1. Σ37 (750)[001] symmetric tilt grain boundary in fcc Rh: PBEsol (remark: not checked against measurements) ideal work of separation 4.36 J/m^2
2. sphalerite zinc selenide, phosphorus atom occupying a selenium lattice site: r²SCAN with HSE06 band edges (remark: a further charge may be stable; this method missed its lab check) highest stable charge state 0.00 e, lowest stable charge state -1 e